{"formula": "CdO", "case": "(110) surface slab, about 14 Å thick, with Mg for the outermost Cd", "xc": "LDA", "calculated energy gap [eV]": 0.39}
{"formula": "Mg2GeSiO6", "sg": "R3", "xc": "HSE06@PBE", "calculated maximum bandgap in the neighbourhood of the Fermi energy [eV]": 6.536, "calculated E_gap (HOMO-LUMO) [eV]": 6.536}